DFT results

When the reaction N-H* + Ru(EtCp)(NC4H4) → N-Ru(EtCp)* + pyrrole (Ru(EtCp)(NC4H4) = (ethylcyclopentadienyl)(pyrrolyl)ruthenium) on a-Si3N4 with 4.3 NH2/nm² and 4.3 NH/nm² (10 Pa gas pressure, 1.16 nm² cell) is calculated with transition-state theory on ωB97M-V//r2SCAN+rVV10 (remark: r2SCAN+rVV10 missed its lab check on sticking probabilities; its edge-sharing tetrahedra may be unusually reactive; one patch of a glass that a learned potential made; the slab has a lower form), the log10 of the reactive sticking probability at 250 °C is -10.6.